* zinc-blende GaAs (F-43m), B on Ga's site next to a vacancy of Ga, charge 0, spin 3/2, about Cs symmetry, nucleus: As with 4 Ga at 2.45 to 2.47 Å, 7.27 Å from the atom with the most spin, mean of 2 alike: HSE06 (remark: the ground state is unsure; the isotropic part lacks core polarization; in a test radical the isotropic part was over 25% off the all-electron value) isotropic part of the ⁷⁵As hyperfine interaction 11.4 MHz, ⁷⁵As dipolar hyperfine coupling A_dip (A∥ = A_iso + 2A_dip) 5.28 MHz